Computed values

Calculations on Sb on the Ge site (site 3 of 11) in Ge11Si (space group No. 1) (substitution level 1/22) with r2SCAN+rVV10 (remark: doubtful: it includes the strain energy of another functional's geometry) yield a substitutional energy of 0.84 eV.